1. FeB$_{2}$ (P6/mmm): AM05 magnetic moment per atom 0.2 μB per atom
2. Ni9AuPb2 (P4/mmm): GGA-PBEsol magnetic moment per atom 0.2 μB per atom